DFT results

Formula  Symmetry  Method  D(E) averaged from about 0.2 eV below to about 0.2 eV above E_F [states/eV per atom]  Direction-averaged ω_p [eV]  Direction-averaged resistivity scaling figure of merit (ρ_0λ) [10⁻¹⁶ Ω m²]
CaCdCu4  F-43m  r²SCAN  0.554  5.672  9.840